PBE+D3(BJ) gives the AlInO3 (100) surface in C2/m (6.3 Å film) a computed Eg^dir of 2.674 eV.
DFT (PBEsol) predicts that a neutral Ge vacancy in RuPd2NiGe2 in P-4m2 (24-atom cell, from the pure elements) has a defect formation enthalpy ΔHf of 3.0 eV.
HSE06@PBE gives a sheet of BiSbSeTe2 a CBM depth below vacuum of 4.3 eV.
AM05 gives aluminum incorporated on the gallium sublattice (Al_Ga) in ordered In0.75Ga0.25As in R3m (1 in 4) (remark: doubtful: it includes the strain energy of another functional's geometry) a ΔE_sub of -0.2 eV.
PBE0@PBE gives a sheet of Y2Bi2Se3Te3 in Cm (1 layer) (remark: doubtful) an ionization potential of 5.9 eV.
SCAN predicts that indium incorporated on the germanium sublattice (In_Ge) in GeN4Si2 in Cc (1 in 4) has a computed widest DOS gap near the Fermi level EF of 3.685 eV and a computed HOMO-LUMO gap of 0.000 eV.
DFT (r2SCAN) gives the L12 Pt3V (111) surface (9.0 Å film) (remark: doubtful: it includes the strain energy of another functional's geometry) a surface energy of 1.9 J/m2.
PBE+D3(BJ) gives SnSiO4 in C2221 (remark: doubtful: it includes the strain energy of another functional's geometry) a formation energy from the elements of -2.1 eV/atom.
DFT (PBE) gives ordered Zr0.5Hf0.25Ti0.25O2 in Immm an average volume per atom of 12 Å3/atom.
DFT (PBE) gives the (10-10) surface of α-NiS in P63/mmc (6.0 Å film) (remark: doubtful) a D(E) averaged from about 0.2 eV below to about 0.2 eV above EF of 0.606 states/eV per atom.
DFT (PBE) predicts that the Co3Nb (10-10) surface in P6_3/mmc (9.0 Å film) has a surface energy of 2.8 J/m2.
PET-MAD-S 1.6 (machine-learned potential) predicts that the SiSr (100) surface in Cmcm (7.1 Å film) has a surface energy of 1.1 J/m2.